DFT results

Pt2Ni3U (space group Imm2) / DFT (PBEsol) / mean distance from Ni to its 6 nearest neighbours 2.587 Å
Pt2NiIrSc2 (space group C2/m) / DFT (r2SCAN) / mean distance from Ni to its 6 nearest neighbours 2.503 Å / mean distance from Pt to its 6 nearest neighbours 2.599 Å